crystal; space group; functional; result
LiSr2CuP2; P-6m2, no. 187; r²SCAN; electron effective mass 1.10 m_e
TlAg2AsO4; I-42m, no. 121; r²SCAN; r2SCAN gap without the coupling 1.99 eV
ErZnGa; P63mc; r²SCAN; "mean Bader basin volume (Er) 16.6 Å³; mean Bader basin volume (Zn) 18.9 Å³; mean Bader basin volume (Ga) 22.4 Å³"
Mn3Fe(PO4)4; Cm, no. 8; HSE06; computed band gap 2.92 eV
Mn4Co3Ni; I4/mmm, no. 139; r²SCAN; "permittivity at 633 nm (ε1) 9.0; permittivity at 633 nm (ε2) 17"
SrNi3Sn2; C2/m; r²SCAN; formation energy -0.28 eV/atom
ScZrC; P2_1/c, no. 14; r²SCAN; "plasma frequency 2.77 eV; rms Fermi velocity 2.67 ×10⁵ m/s; resistivity times mean free path 18.8 ×10⁻¹⁶ Ω m²; lowest plasma frequency 1.75 eV; highest plasma frequency 3.17 eV; resistivity times mean free path along best axis 14.2 ×10⁻¹⁶ Ω m²"
LiMg2AlS4; Pmn21; r²SCAN shifted to the HSE06 gap; "onset of direct absorption at 1 per μm 4.99 eV; computed onset above band gap 0.04 eV; onset of direct absorption at 10 per μm 5.59 eV; direct absorption at 589 nm 0.00 per μm; efficiency of an ideal solar cell 0.5 μm thick by direct absorption 0.0 %"
Na2NiGaF7; Imma, no. 74; r²SCAN+U; "elastic constant (C11) 127 GPa; elastic constant (C12) 49.9 GPa; elastic constant (C13) 33.9 GPa; elastic constant (C22) 119 GPa; elastic constant (C23) 49.7 GPa; elastic constant (C33) 113 GPa"
ZnScCrO4; Imma; r²SCAN+U; computed band gap 3.16 eV
ZrNbMo2; P4/mmm, no. 123; r²SCAN; "shear modulus 37.6 GPa; Young's modulus 105 GPa; Poisson ratio 0.40; density 8.88 g/cm³; hydrostatic bulk modulus 180 GPa; universal anisotropy index 1.6"
TiRhIn; P-62m, no. 189; r²SCAN; "permittivity at 633 nm (ε1) 2.1; permittivity at 633 nm (ε2) 30"
Ag4Au5In; P4/mmm, no. 123; r²SCAN; formation energy -0.07 eV/atom
HgO2; C2/m, no. 12; HSE06; computed band gap 1.87 eV
CuHgCoF6; C2/c, no. 15; r²SCAN+U; magnetic moment 0.00 μB/atom
Hf2NiZnN; P4/nmm, no. 129; r²SCAN; "mean Bader charge (Hf) 1.73 e; mean Bader charge (Ni) -1.40 e; mean Bader charge (Zn) -0.05 e; mean Bader charge (N) -2.00 e"